* monoclinic O2Zr, Y-Ta pair (Y_{Zr}–Ta_{Zr}), charge +1, spin 1/2, about C1 symmetry, nucleus: Zr with 7 O at 2.03 to 2.34 Å, 2.17 Å from the atom with the most spin: DD-PBE0 on HSE06 geometries (remark: the isotropic part lacks core polarization) axial hyperfine parameter b of ⁹¹Zr (defined by A∥ = a + 2b) 0.57 MHz
* InP (F-43m) with Pb on 6.25% of the In sites (1.2×10²¹ cm⁻³), periodic array of neutral dopants, at the undoped r2SCAN+rVV10 lattice, no spin-orbit coupling: LAK on r2SCAN geometries (remark: not checked against measurements; its carriers are neither clearly free nor bound) dopant-induced VB edge shift (host-core reference) -0.010 eV, VBM spectral weight 99 %, atom-projected weight of Pb at the valence band edge E_V 1.3 %, difference in valence band edge energy between spin channels (minority minus majority) 0.048 eV
* α-Ga2O3 [R-3c, #167], Rh-on-Ga substitution: r2SCAN with HSE06 band edges (remark: a further charge may be stable) lower limit of the stable charge states 0.00 e
* monoclinic HfO2, Nb-In pair (Nb_{Hf}–In_{Hf}), net spin moment: 0 μB for charge 0, 1 μB for charge -1: r2SCAN + one-dimensional multiphonon theory with HSE06 coupling (remark: from an extrapolated curve; such values missed their lab check badly, and real capture can be far faster) electron trapping cross-section at room temperature, direct multiphonon mechanism, trap charge 0 before capture 6.1e-15 cm²
* rutile O2Ti [P42/mnm, #136], Tc-on-Ti substitution, charge -2, spin 3/2, about Cs symmetry, nucleus: Ti with 6 O at 2.00 to 2.03 Å, 3.58 Å from the atom with the most spin: PBEsol on HSE06 geometries (remark: this charge is never the stable one) net unpaired spin inside the atomic Voronoi polyhedron 0.428 electrons
* CdMg3Te4 [P-43m, #215], Fe-on-Mg substitution, atomically ordered alloy: DD-RSH-CAM distance between Fe and its nearest neighbor Te in the +1 charge state 2.68 Å, off-center displacement of Fe (charge state +1) 0.01 Å, distance between Fe and its nearest neighbor Te in the 0 charge state 2.76 Å, off-center displacement of Fe (charge state 0) 0.01 Å
* amorphous indium-gallium oxide (1:2 In:Ga), O atom (bonded to 1 In and 3 Ga; 3.11 Å from the defect) at interstitial H (charge -1; as a hydroxyl; nearest metals Ga at 2.5 Å, Ga at 2.6 Å, In at 2.8 Å, In at 3.0 Å and In at 3.1 Å): r2SCAN (remark: such values missed their lab check; a learned potential made the glass; metals trap two of the electrons, and in HSE06 such forms are almost never as stable as charge +1; includes a lasting rearrangement of the glass) ¹⁷O NMR quadrupolar coupling parameter C_Q 2.66 MHz, quadrupolar asymmetry 0.39
* amorphous indium-gallium oxide (1:1 In:Ga), In atom (with a share of the trapped electrons; neighbours O at 2.08, 2.23, 2.29 and 2.34 Å; nearest metal In at 2.87 Å; 2.04 Å from the defect) at an O vacancy holding one H (charge -1; as H on metal; the missing O was bonded to 4 In; nearest metals In at 2.0 Å, In at 2.1 Å, In at 2.3 Å, In at 2.4 Å and In at 3.8 Å): LAK ΔSCF on r2SCAN geometries (remark: not checked against measurements; a learned potential made the glass; it may ionize in a larger cell; metals trap two of the electrons, and in HSE06 such forms are almost never as stable as charge +1; without the cell's charged background, about 0.2 eV higher per unit of positive charge) core-electron binding energy shift ΔCEBE of In 3d from the In mean in the defect-free film -0.92 eV